Simulation summary

| Formula | Symmetry | Theory | in-plane electron effective mass m*ab [m₀] | me* along c [m₀] |
|---|---|---|---|---|
| B2 Ba2 Mg1 S6 | R-3m | r2SCAN | 0.42 | 0.55 |
| K2Tl4O7 | P-31m | r2SCAN | 0.20 | 0.26 |